First-principles data

r²SCAN gives Ag₂HgSiS₂Te₂ in C2, #5 a mean distance d_avg of the 2 nearest atoms from the Si site of 2.126 angstrom.